We ran r2SCAN on an In atom (bonded to 6 O; 3.92 Å from the defect) at an O vacancy holding one H (charge -1; as H on metal; the missing O was bonded to 3 In and 1 Zn; nearest metals In at 2.0 Å, In at 2.1 Å, Zn at 2.3 Å, In at 2.5 Å and Zn at 3.3 Å) in amorphous InGaZnO_x (In/Ga/Zn molar ratio 2/1/1) (remark: not checked against measurements; a learned potential made the glass; it may ionize in a larger cell; metals trap two of the electrons, and in HSE06 such forms are almost never as stable as charge +1; includes a lasting rearrangement of the glass; without the cell's charged background, about 0.2 eV higher per unit of positive charge; with the core hole its sign may differ) and found that its initial-state In 1s binding-energy shift (relative to its element's mean in the defect-free film) is 0.05 eV and its initial-state In 1s binding-energy shift (relative to the same atom without the defect) is 0.22 eV.
When the reaction H* + H* → H2(g) (recombinative desorption) at neighbouring atoms of two dimers in one row (Ge-H and Si-H) on otherwise adsorbate-free Ge(001)-(2×1) (2.56 nm² slab cell) is calculated with rev-vdW-DF2//r²SCAN+rVV10 (remark: not checked against measurements; includes a rearrangement after desorption), the desorption energy of the gaseous product is -0.09 eV.
We ran harmonic transition-state theory on r²SCAN+rVV10//rev-vdW-DF2 on the reaction RuCp2* + H* → Ru(Cp)* + CpH* on Ru(10-11) (remark: the same calculation in rev-vdW-DF2 missed its lab check on barriers; the path may rise further; a lower path, on which other bonds change too, may exist; only an estimate, as no saddle converged) and found that its log10 of the forward rate constant in s⁻¹ (200 °C, per site at unit coverages) is -3.7, its log10 of the forward rate constant in s⁻¹ (300 °C, per site at unit coverages) is -0.8, its log10 of the forward rate constant in s⁻¹ (400 °C, per site at unit coverages) is 1.2 and its log10 of the backward rate constant in s⁻¹ (300 °C, per site at unit coverages) is -22.0.
When HfCl4 adsorbed on fluorinated bixbyite Y2O3(111), with 9.3 F per nm² (coverage 0.52 per nm², intact) is calculated with r²SCAN+rVV10 (remark: one of several forms of this termination), the net Bader charge on the adsorbate is -0.25 e and the vacuum level shift on adsorption is 0.79 eV.
We ran optB88-vdW//rev-vdW-DF2 on SiF adsorbed on Ir(111) (remark: the same calculation in rev-vdW-DF2 missed its lab check) and found that its formation energy (against HF(g), SiH4(g) and H2(g)) is -3.24 eV.
We ran LDA on r²SCAN+rVV10 geometries on substitutional Nb_Hf defect at the (100) 180° domain wall of Pca2_1 HfO₂ (defect of charge +1 at (0, 0, 0) in paraelectric parent coordinates, one per 51 Å² of wall, tetragonal pattern unreversed, polar layers unshifted) (remark: not checked against measurements; the fixed cell favours places midway through a step; uncorrected for its images' field, which can attract the wall) and found that its binding energy to the wall (positive if they attract) is 0.065 eV.
We ran rev-vdW-DF2//r²SCAN+rVV10 on the reaction O-SiMe3* + ZnEt2 → O-ZnEt* + SiMe3Et (inhibitor's displacement; following O-H* + SiMe3(NMe2) → O-SiMe3* + HNMe2; the grafted Si is bonded to one O of the surface) on hydroxylated (101) surface of α-cristobalite SiO₂, 4.9 OH nm⁻², all single silanols (1.63 nm² slab cell) (remark: not checked against measurements) and found that its adsorption energy before reaction (negative if bound) is -0.58 eV, its reaction energy (from the separated reactants to the separated products) is 0.17 eV, its reaction energy (from the separated reactants to the adsorbed products, before desorption) is -0.30 eV and its desorption energy of the gaseous product is 0.47 eV.
We ran RPBE + a wind-force scattering model on the Mg solute–vacancy exchange jump into a neighboring Ta site of cubic Ta (space group Im3̄m) (d = 2.86 Å, Δ(x, y, z) = (0.5, 0.5, 0.5) in fractional coordinates) (remark: the same calculation in r2SCAN missed its lab check; its sign is often wrong in transition metals) and found that its electron-wind coefficient K, the wind's effective charge times the resistivity (negative if pushed along the electron flow) (current along the jump) is 52 μΩ cm.
When thermal ALD of Mo on Mo(110) from MoO2Br2, then CH3CH(CH3)OH (doses: 10 Pa for 2 s then 100 Pa for 10 s, with 5 s purges) is calculated with a mean-field microkinetic model on optB88-vdW//rev-vdW-DF2 (worse than guessing on published processes) (remark: this model missed its lab check; saturation is unsure, as dense layers rebuild the surface; no growth of Mo, with solid MoO2 favoured; that may be false, as this functional puts deposition too far uphill), the net Mo growth per cycle (400 °C) is 0.00 atoms/nm².
When dissociative electron ionisation of an isolated SnClI molecule giving neutral SnCl, I⁺ and 2 outgoing electrons is calculated with r²SCAN-D4//ωB97X-D3(BJ) (remark: not checked against measurements), the thermochemical threshold energy at 0 K is 13.14 eV.
When Al₃Sc deposited by thermal ALD on Al/Sc-terminated Al₃Sc(111) with sequential exposures to Sc(Me-AMD)3 and then AlH(CH₃)₂ (doses: 10 Pa for 2 s then 100 Pa for 10 s, with 5 s purges, Me-amd: N,N'-dimethylacetamidinate) is calculated with a mean-field microkinetic model on optB88-vdW//rev-vdW-DF2 (worse than guessing on published processes) (remark: this model missed its lab check; the precursor already loosens a ligand as it lands; the model has no sink for the precursor's carbon, so any that stays limits growth; the cycles deposit an excess of the co-reactant's metal, with solid AlN favoured; the co-reactant alone keeps depositing its own metal), the net Al growth per cycle (200 °C) is 780 atoms/nm², the net Sc growth per cycle (200 °C) is 0.012 atoms/nm², the net Al growth per cycle (300 °C) is 38000 atoms/nm², the net Sc growth per cycle (300 °C) is 0.00 atoms/nm², the net Al growth per cycle (400 °C) is 130000 atoms/nm² and the net Sc growth per cycle (400 °C) is 0.00 atoms/nm².
When the etch step *NbCl2 + *Cl → NbCl3(g) (the Nb is an adatom, and takes Cl from the terrace) on Nb(110) with its terrace covered by 0.8 Cl per nm² (lateral cell area of 1.23 nm²) is calculated with r²SCAN+rVV10 (remark: not checked against measurements; a higher saddle may lie on the way; the saddle may be that of another motion), the activation barrier is 0.65 eV and the reverse barrier (from the adsorbed products) is 0.05 eV.